{"compound": "the aqueous cleavage of the Si-O bond of Si(OH)2F-OSi(OH)3 (a cluster model of SiO2) by H3PO4", "system": "2 further explicit waters, etchant at 1 mol/L, associative path", "method": "r²SCAN-D4/SMD//B3LYP-D4", "remark": "this method missed its lab check; the change with temperature is unreliable", "log10 of the Eyring rate per bond in s⁻¹ (80 °C, 1 mol/L of etchant)": 5.3, "log10 of the Eyring rate per bond in s⁻¹ (160 °C, 1 mol/L of etchant)": 4.7}
{"compound": "acid hydrolysis of the Ga–O bond in the Ga2O3 cluster model GaF2(H2O)-OGa(OH)2(H2O) by aqueous H3O⁺", "system": "3 additional explicit water molecules, 1 M etchant, hydrolysis", "method": "PBE0-D3(BJ)/SMD//B3LYP-D4", "remark": "this method missed its lab check; the change with temperature is unreliable; the metal has fewer neighbors than in many solids, so may react far more easily than its film; the metal may hold too few waters; ωB97M-V's barriers on metals are below measured ones; forms with a further bridge, which can be much lower, were left out", "log10 of the Eyring rate per bond in s⁻¹ (80 °C, 1 mol/L of etchant)": 6.3}
{"compound": "the aqueous oxidation of the Si-H bond of SiH-H on an edge of a ten-atom cage cut from silicon and capped with H, as on a (100) face (a cluster model of silicon) by H2O2 with F⁻", "system": "3 further explicit waters, etchant at 1 mol/L, its parts already together, multistep oxidation", "method": "ωB97M-V/C-PCM//B3LYP-D4", "remark": "this method missed its lab check; the change with temperature is unreliable", "log10 of the Eyring rate per bond in s⁻¹ (80 °C, 1 mol/L of preassociated etchant)": -6.8}
{"compound": "the aqueous oxidation of the Si-Si bond of Si(SiH3)(OH)2-SiH3 (a cluster model of silicon) by H2O2", "system": "1 further explicit water, etchant at 1 mol/L, multistep oxidation", "method": "ωB97M-V/C-PCM//B3LYP-D4", "remark": "this method missed its lab check; the change with temperature is unreliable", "log10 of the Eyring rate per bond in s⁻¹ (80 °C, 1 mol/L of etchant)": -5.0}
{"compound": "cleavage of the Ge–Ge bond in the Ge cluster model Ge(OH)3-GeH3 by aqueous NH2O⁻", "system": "1 M etchant, 3 more waters treated explicitly, associative channel", "method": "r²SCAN-D4/SMD//B3LYP-D4", "remark": "this method missed its lab check; the change with temperature is unreliable; ωB97M-V's barriers for Ge and SiGe are far above those from measured etch rates", "log10 of the Eyring rate per bond in s⁻¹ (80 °C, 1 mol/L of etchant)": 0.7}
{"compound": "the aqueous cleavage of the Si-O bond of Si(OH)3-OGe(OH)3 (a cluster model of SiGe's oxide) by HF with H3PO4", "system": "3 further explicit waters, etchant at 1 mol/L, its parts already together, associative path", "method": "ωB97M-V/C-PCM//B3LYP-D4", "remark": "this method missed its lab check; the change with temperature is unreliable", "log10 of the Eyring rate per bond in s⁻¹ (80 °C, 1 mol/L of preassociated etchant)": -0.3, "log10 of the Eyring rate per bond in s⁻¹ (160 °C, 1 mol/L of preassociated etchant)": -0.3}
{"compound": "the aqueous cleavage of the Y-O bond of YF2(H2O)-OY(OH)2(H2O) (a cluster model of Y2O3) by H3PO4", "system": "3 further explicit waters, etchant at 1 mol/L, a path on which the metal first binds the new group", "method": "LC-ωPBE-D3(BJ)/SMD//B3LYP-D4", "remark": "this method missed its lab check; the change with temperature is unreliable; rough, as its top isn't a saddle; the metal has fewer neighbors than in many solids, so may react far more easily than its film; the metal may hold too few waters; ωB97M-V's barriers on metals are below measured ones; forms with a further bridge, which can be much lower, were left out", "log10 of the Eyring rate per bond in s⁻¹ (80 °C, 1 mol/L of etchant)": 7.2, "log10 of the Eyring rate per bond in s⁻¹ (160 °C, 1 mol/L of etchant)": 8.0}
{"compound": "breaking of the Zr-O bond in a cluster model of ZrO2, Zr(OH)3-OZr(OH)3, on reaction with OH⁻ in the aqueous phase", "system": "no additional explicit H2O molecules, 1 mol/L etchant, hydrolytic route", "method": "PBE0-D3(BJ)/SMD//B3LYP-D4", "remark": "this method missed its lab check; the change with temperature is unreliable; the metal has fewer neighbors than in many solids, so may react far more easily than its film; the metal may hold too few waters; with so few waters the barrier may be far off; ωB97M-V's barriers on metals are below measured ones; forms with a further bridge, which can be much lower, were left out", "log10 of the Eyring rate per bond in s⁻¹ (80 °C, 1 mol/L of etchant)": 1.8}
{"compound": "the aqueous oxidation of the Si-Si bond of SiH(OSiH3)2-SiH3 (a cluster model of silicon's native oxide) by ClO⁻", "system": "3 further explicit waters, etchant at 1 mol/L, multistep oxidation", "method": "ωB97M-V/C-PCM//B3LYP-D4", "remark": "this method missed its lab check; the change with temperature is unreliable; only the oxidant's O transfer was searched, and its Cl transfer may be much faster", "log10 of the Eyring rate per bond in s⁻¹ (80 °C, 1 mol/L of etchant)": 6.3}
{"compound": "H3PO4-promoted aqueous-phase hydrolysis of the Si-O linkage in the SiF3-OSi(OSiH3)3 cluster representing SiO2", "system": "1 M etchant, 3 more waters treated explicitly, associative channel", "method": "LC-ωPBE-D3(BJ)/SMD//B3LYP-D4", "remark": "this method missed its lab check; the change with temperature is unreliable", "log10 of the Eyring rate per bond in s⁻¹ (80 °C, 1 mol/L of etchant)": 6.6, "log10 of the Eyring rate per bond in s⁻¹ (160 °C, 1 mol/L of etchant)": 5.7}
{"compound": "Sn-O bond breaking by H2O in the water-solvated Sn(OH)F2-OSn(OH)3 cluster model of SnO2", "system": "hydrolytic cleavage in neat water with 3 additional explicit waters", "method": "LC-ωPBE-D3(BJ)/SMD//B3LYP-D4", "remark": "this method missed its lab check; the change with temperature is unreliable; the metal has fewer neighbors than in many solids, so may react far more easily than its film; the metal may hold too few waters; ωB97M-V's barriers on metals are below measured ones; forms with a further bridge, which can be much lower, were left out", "log10 of the Eyring rate per bond in s⁻¹ (80 °C, in pure water)": 5.0, "log10 of the Eyring rate per bond in s⁻¹ (160 °C, in pure water)": 6.5}
{"compound": "aqueous Ge(OH)-OGeOH + H3PO4 reaction (Ge–O cleavage, GeO cluster model)", "system": "1 M etchant, 3 more waters treated explicitly, associative channel", "method": "PBE0-D3(BJ)/SMD//B3LYP-D4", "remark": "this method missed its lab check; the change with temperature is unreliable; counts from a minimum that may not be reached; rough, as its top isn't a saddle", "log10 of the Eyring rate per bond in s⁻¹ (80 °C, 1 mol/L of etchant)": 8.3, "log10 of the Eyring rate per bond in s⁻¹ (160 °C, 1 mol/L of etchant)": 8.2}
{"compound": "Si-C bond breaking by aqueous N(CH3)4⁺ OH⁻ etchant in the Si(OSiH3)2(OH)-CH3 cluster model of low-k carbon-doped oxide", "system": "associative mechanism, 3 additional explicit waters, preformed etchant complex at 1 mol/L", "method": "LC-ωPBE-D3(BJ)/SMD//B3LYP-D4", "remark": "this method missed its lab check; the change with temperature is unreliable; B3LYP-D4 and ωB97M-V disagree, so the saddle may be misplaced", "log10 of the Eyring rate per bond in s⁻¹ (80 °C, 1 mol/L of preassociated etchant)": -10.1}
{"compound": "wet-chemical oxidation of the Ge-Ge bond in the germanium model cluster Ge(GeH3)2(OH)-GeH3 by aqueous peracetic acid containing HF", "system": "stepwise oxidation mechanism, with 3 additional explicit waters, etchant as a preformed complex at 1 M", "method": "r²SCAN-D4/SMD//B3LYP-D4", "remark": "this method missed its lab check; the change with temperature is unreliable; ωB97M-V's barriers for Ge and SiGe are far above those from measured etch rates", "log10 of the Eyring rate per bond in s⁻¹ (80 °C, 1 mol/L of preassociated etchant)": 2.3}
{"compound": "Ge-Si bond breaking by H2O in the water-solvated GeH2(SiH3)-SiH3 cluster model of SiGe", "system": "direct mechanism in pure water, no adduct, 4 extra explicit H2O", "method": "ωB97M-V/C-PCM//B3LYP-D4", "remark": "this method missed its lab check; the change with temperature is unreliable; a structure keeps a stray imaginary mode; ωB97M-V's barriers for Ge and SiGe are far above those from measured etch rates", "log10 of the Eyring rate per bond in s⁻¹ (80 °C, in pure water)": -20.3, "log10 of the Eyring rate per bond in s⁻¹ (160 °C, in pure water)": -15.5}
{"compound": "Si–N bond cleavage in the silicon nitride cluster model Si(NH2)3-N(SiH3)2 by HF with H3PO4 in aqueous solution", "system": "associative mechanism, 3 additional explicit waters, preformed etchant complex at 1 mol/L", "method": "LC-ωPBE-D3(BJ)/SMD//B3LYP-D4", "remark": "this method missed its lab check; the change with temperature is unreliable; probably overstates the barrier, as another protonated group would leave first; rough, as its top isn't a saddle; ωB97M-V's Si-N barriers are far below those from measured etch rates", "log10 of the Eyring rate per bond in s⁻¹ (80 °C, 1 mol/L of preassociated etchant)": -4.1, "log10 of the Eyring rate per bond in s⁻¹ (160 °C, 1 mol/L of preassociated etchant)": -1.1}
{"compound": "aqueous InF2(H2O)-OIn(OH)2(H2O) + HF reaction (In–O cleavage, In2O3 cluster model)", "system": "microsolvated by 3 extra waters, 1 mol/L etchant, metal binds the entering ligand first", "method": "ωB97M-V/C-PCM//B3LYP-D4", "remark": "this method missed its lab check; the metal has fewer neighbors than in many solids, so may react far more easily than its film; the metal may hold too few waters; ωB97M-V's barriers on metals are below measured ones; forms with a further bridge, which can be much lower, were left out", "log10 of the Eyring rate per bond in s⁻¹ (25 °C, 1 mol/L of etchant)": 2.8}
{"compound": "oxidation of the Si-C bond of the cluster Si(OH)2F-CH2SiH3, modelling SiC or SiCO, by aqueous CH₃COOOH", "system": "stepwise oxidation mechanism, 3 additional explicit waters, etchant concentration 1 mol/L", "method": "LC-ωPBE-D3(BJ)/SMD//B3LYP-D4", "remark": "this method missed its lab check; the change with temperature is unreliable", "log10 of the Eyring rate per bond in s⁻¹ (80 °C, 1 mol/L of etchant)": -14.9}
{"compound": "breaking of the In-N bond in a cluster model of InN, In(OH)2(H2O)-NHIn(OH)2(H2O), on reaction with HF2⁻ in the aqueous phase", "system": "microsolvated by 3 extra waters, 1 mol/L etchant, metal binds the entering ligand first", "method": "ωB97M-V/C-PCM//B3LYP-D4", "remark": "this method missed its lab check; the change with temperature is unreliable; the metal has fewer neighbors than in many solids, so may react far more easily than its film; the metal may hold too few waters; ωB97M-V's barriers on metals are below measured ones; forms with a further bridge, which can be much lower, were left out", "log10 of the Eyring rate per bond in s⁻¹ (80 °C, 1 mol/L of etchant)": 4.3}
{"compound": "the aqueous cleavage of the Ge-O bond of Ge(SiH3)3-OH (a cluster model of SiGe) by acid hydrolysis with H3O⁺", "system": "3 further explicit waters, etchant at 1 mol/L, associative path", "method": "r²SCAN-D4/SMD//B3LYP-D4", "remark": "this method missed its lab check; the change with temperature is unreliable", "log10 of the Eyring rate per bond in s⁻¹ (80 °C, 1 mol/L of etchant)": 6.2, "log10 of the Eyring rate per bond in s⁻¹ (160 °C, 1 mol/L of etchant)": 5.7}
{"compound": "neutral hydrolysis in water of the Si–C linkage in Si(OH)3–CH2F (cluster model of a low-k film as made or after plasma exposure)", "system": "associative reaction in pure water with 3 more waters included explicitly", "method": "ωB97M-V/C-PCM//B3LYP-D4", "remark": "this method missed its lab check; the change with temperature is unreliable", "log10 of the Eyring rate per bond in s⁻¹ (80 °C, in pure water)": -15.5, "log10 of the Eyring rate per bond in s⁻¹ (160 °C, in pure water)": -12.0}
{"compound": "neutral aqueous hydrolysis of Si(OH)3-F at the Si–F bond", "system": "associative reaction in pure water with 2 more waters included explicitly", "method": "LC-ωPBE-D3(BJ)/SMD//B3LYP-D4", "remark": "this method missed its lab check; the change with temperature is unreliable", "log10 of the Eyring rate per bond in s⁻¹ (80 °C, in pure water)": -0.3, "log10 of the Eyring rate per bond in s⁻¹ (160 °C, in pure water)": 0.3}
{"compound": "cleavage of the Si–Sb bond between Si(OH)3 and SbH2 by HF2⁻ (aq), cluster model of antimony-doped Si", "system": "1 M etchant, 3 more waters treated explicitly, associative channel", "method": "ωB97M-V/C-PCM//B3LYP-D4", "remark": "this method missed its lab check; the change with temperature is unreliable", "log10 of the Eyring rate per bond in s⁻¹ (80 °C, 1 mol/L of etchant)": 3.6}
{"compound": "the aqueous oxidation of the Ga-As bond of Ga(OH)2(H2O)-AsH2 (a cluster model of GaAs) by H2O2 with H3O⁺", "system": "3 further explicit waters, etchant at 1 mol/L, its parts already together, multistep oxidation", "method": "r²SCAN-D4/SMD//B3LYP-D4", "remark": "this method missed its lab check; the change with temperature is unreliable; the metal has fewer neighbors than in many solids, so may react far more easily than its film; the metal may hold too few waters; ωB97M-V's barriers on metals are below measured ones", "log10 of the Eyring rate per bond in s⁻¹ (80 °C, 1 mol/L of preassociated etchant)": 4.4}
{"compound": "Si–Si bond rupture in aqueous medium with F⁻ as the etching species (silicon represented by the cluster Si(OH)3–Si(SiH3)3)", "system": "1 M etchant, 3 more waters treated explicitly, associative channel", "method": "LC-ωPBE-D3(BJ)/SMD//B3LYP-D4", "remark": "this method missed its lab check; the change with temperature is unreliable", "log10 of the Eyring rate per bond in s⁻¹ (80 °C, 1 mol/L of etchant)": 3.4}
{"compound": "aqueous-phase scission of the germanium–oxygen bond in Ge(OH)3-OGe(OH)3 (a molecular model for GeO2) by the F⁻ ion", "system": "1 M etchant, 4 more waters treated explicitly, associative channel", "method": "PBE0-D3(BJ)/SMD//B3LYP-D4", "remark": "this method missed its lab check; the change with temperature is unreliable", "log10 of the Eyring rate per bond in s⁻¹ (80 °C, 1 mol/L of etchant)": 4.3}
{"compound": "hydrolysis of the Si–O bond of Si(OH)3-OH in aqueous solution", "system": "associative reaction in pure water with 2 more waters included explicitly", "method": "PBE0-D3(BJ)/SMD//B3LYP-D4", "remark": "this method missed its lab check; the change with temperature is unreliable", "log10 of the Eyring rate per bond in s⁻¹ (80 °C, in pure water)": -2.2, "log10 of the Eyring rate per bond in s⁻¹ (160 °C, in pure water)": -1.2}
{"compound": "the aqueous cleavage of the Si-H bond of SiF3-H by acid hydrolysis with H3O⁺", "system": "3 further explicit waters, etchant at 1 mol/L, associative path", "method": "DLPNO-CCSD(T)/CBS//B3LYP-D4 plus ωB97M-V/SMD solvation", "remark": "this method missed its lab check; the change with temperature is unreliable; probably too high, as the hydronium must stay beside the bond", "log10 of the Eyring rate per bond in s⁻¹ (80 °C, 1 mol/L of etchant)": -6.1, "log10 of the Eyring rate per bond in s⁻¹ (160 °C, 1 mol/L of etchant)": -4.4}
{"compound": "the aqueous cleavage of the Ge-O bond of Ge(OH)3-OH by F⁻", "system": "3 further explicit waters, etchant at 1 mol/L, associative path", "method": "ωB97M-V/C-PCM//B3LYP-D4", "remark": "this method missed its lab check", "log10 of the Eyring rate per bond in s⁻¹ (25 °C, 1 mol/L of etchant)": 2.6}
{"compound": "scission of the Si-N bond of Si(OH)3-NHSiH3 (a Si3N4 model cluster) by HF2⁻ in aqueous solution", "system": "no explicit water beyond the model, etchant concentration 1 mol·L⁻¹, associative mechanism", "method": "ωB97M-V/C-PCM//B3LYP-D4", "remark": "this method missed its lab check; the change with temperature is unreliable; with so few waters the barrier may be far off; ωB97M-V's Si-N barriers are far below those from measured etch rates", "log10 of the Eyring rate per bond in s⁻¹ (80 °C, 1 mol/L of etchant)": 5.1}
{"compound": "the aqueous cleavage of the Si-C bond of SiF3-CF3 (a cluster model of a low-k film, as made or after a plasma) by HF2⁻", "system": "3 further explicit waters, etchant at 1 mol/L, associative path", "method": "ωB97M-V/C-PCM//B3LYP-D4", "remark": "this method missed its lab check; the change with temperature is unreliable", "log10 of the Eyring rate per bond in s⁻¹ (80 °C, 1 mol/L of etchant)": -3.0}
{"compound": "aqueous AlCl2(H2O)-PH2 + HF reaction (Al–P cleavage, AlP cluster model)", "system": "microsolvated by 3 extra waters, 1 mol/L etchant, metal binds the entering ligand first", "method": "r²SCAN-D4/SMD//B3LYP-D4", "remark": "this method missed its lab check; the change with temperature is unreliable; the metal has fewer neighbors than in many solids, so may react far more easily than its film; the metal may hold too few waters; ωB97M-V's barriers on metals are below measured ones", "log10 of the Eyring rate per bond in s⁻¹ (80 °C, 1 mol/L of etchant)": 4.4}